Computed values

N_O with added H near the a-SiO2/a-InGaZnO4 interface, 6.3 Å into the amorphous InGaZnO4 from interface 2
functional: HISS
remark: one site in one model; includes a wider rearrangement of the stack; an unsure charge correction; its depth differs with its charge; the passivant doesn't stay bonded at the defect; not checked against measurements
E_b(H) at constant q = +5 (vs. free H atom, E_b > 0 means bound): 3.77 eV
E_b(H) at constant q = +4 (vs. free H atom, E_b > 0 means bound): 3.43 eV
dissociation energy for release of a free H atom, E_F = E_VBM of a-InGaZnO4: 6.23 eV
dissociation energy for release of a free H atom, E_F at midgap of a-InGaZnO4: 4.45 eV

TiO2(001) (anatase, hydroxylated, terminal OH at 4.7 nm⁻²), surface O atom (bonded to Ti; accepting an H bond from O; 0.4 Å below the adsorbate-free surface's top heavy atom) beside reacted Ti(NMe2)4 (turned into C8H25N4Ti (with H from the slab, on O)), coverage 0.78 per nm²
functional: HSE06 ΔSCF on r2SCAN+rVV10 geometries
remark: its lab check passed, but had no case like this; the real surface's full reconstruction is left out; other products may be lower
BE(O 1s) relative to E_vac of the surface prior to adsorption (single-line experimental calibration): 535.05 eV
ΔBE(O 1s) vs. the substrate peak: -0.70 eV